{"formula": "Zr substituting for one Al atom at a depth of 4.2 Å in Al/Ru-terminated RuAl(110)", "xc": "BEEF-vdW on rescaled rev-vdW-DF2 geometries", "remark": "the same calculation in rev-vdW-DF2 missed its lab check on pure metals", "reaction energy ΔE for host + Zr(s) → Zr-substituted host + Al(s) [eV]": -0.02}
{"formula": "Y-for-W substitution in amorphous W36Si14N50", "case": "unweighted average over sites", "xc": "r2SCAN meta-GGA", "remark": "not checked against measurements; a learned potential made the glass", "E_f of the substitutional defect relative to bulk Y and bulk W [eV]": -2.17}
{"formula": "substitutional Pt on the Ta site 0.6 Å below the N-terminated ε-TaN(10-11) surface", "xc": "RPBE on rescaled rev-vdW-DF2 geometries", "remark": "the same calculation in rev-vdW-DF2 missed its lab check on pure metals", "reaction energy ΔE for host + Pt(s) → Pt-substituted host + Ta(s) [eV]": 1.55}
{"formula": "one scandium atom incorporated on the silicon sublattice of CoSi2 at 3.8 Å below the Co/Si-terminated (110) face", "xc": "BEEF-vdW on rescaled rev-vdW-DF2 geometries", "remark": "the same calculation in rev-vdW-DF2 missed its lab check on pure metals", "reaction energy ΔE for host + Sc(s) → Sc-substituted host + Si(s) [eV]": 0.22}
{"formula": "(111) face of platinum with one hydrogen atom incorporated substitutionally in its first atomic layer", "case": "H sitting off-center within the vacancy, E_f of the vacancy included", "xc": "rev-vdW-DF2", "remark": "this method missed its lab check on pure metals", "E_sub(H_Pt), references ½ H2 gas and solid Pt [eV]": 0.49, "energy of segregation from the corresponding site 4.6 Å deep to this site (negative if favorable) [eV]": -0.19}
{"formula": "Zn substituting for one Si atom at a depth of 5.0 Å in Si/Ti-terminated TiSi(210)", "case": "setting with a > c > b", "xc": "BEEF-vdW on rescaled rev-vdW-DF2 geometries", "remark": "the same calculation in rev-vdW-DF2 missed its lab check on pure metals", "reaction energy ΔE for host + Zn(s) → Zn-substituted host + Si(s) [eV]": 1.28}
{"formula": "H in place of one Ru atom 4.6 Å below the Ru(10-10) surface", "case": "H sits at the side of the vacancy, whose formation is included", "xc": "rev-vdW-DF2", "remark": "this method missed its lab check on pure metals", "E_sub(H_Ru), references ½ H2 gas and solid Ru [eV]": 2.56}
{"formula": "Rh in place of one W atom 1.2 Å below the Si-terminated tetragonal WSi2(112) surface", "xc": "rev-vdW-DF2", "remark": "this method missed its lab check on pure metals", "reaction energy ΔE for host + Rh(s) → Rh-substituted host + W(s) [eV]": -0.69, "energy of segregation from the corresponding site 5.1 Å deep to this site (negative if favorable) [eV]": -0.75}
{"formula": "Rh in place of one Ni atom 1.4 Å below the Al-terminated NiAl(100) surface", "xc": "rev-vdW-DF2", "remark": "this method missed its lab check on pure metals; the clean slab may be magnetic", "Rh-for-Ni substitutional energy E_subst (reference states: pure solid Rh, pure ferromagnetic solid Ni) [eV]": -0.72}
{"formula": "Pd(111) slab with a single Sc-for-Pd substitution at 2.3 Å depth", "xc": "RPBE on rescaled rev-vdW-DF2 geometries", "remark": "the same calculation in rev-vdW-DF2 missed its lab check on pure metals", "reaction energy ΔE for host + Sc(s) → Sc-substituted host + Pd(s) [eV]": -3.93, "energy of segregation from the corresponding site 4.5 Å deep to this site (negative if favorable) [eV]": -0.28}
{"formula": "Be-for-Ta substitution in amorphous Ta50N32O18", "case": "unweighted average over sites", "xc": "r2SCAN meta-GGA", "remark": "not checked against measurements; a learned potential made the glass", "E_f of the substitutional defect relative to bulk Be and bulk Ta [eV]": 0.22}
{"formula": "Sc in place of one Al atom 5.5 Å below the Al-terminated γ-TiAl(110) surface", "case": "indices of the four-atom cell", "xc": "BEEF-vdW on rescaled rev-vdW-DF2 geometries", "remark": "the same calculation in rev-vdW-DF2 missed its lab check on pure metals", "reaction energy ΔE for host + Sc(s) → Sc-substituted host + Al(s) [eV]": 1.56}